We ran HSE06 hybrid DFT on La2Ag3AuSi4 in C222 (remark: without LO-TO splitting) and found that its highest-frequency Γ mode without LO–TO splitting is 434 cm^-1.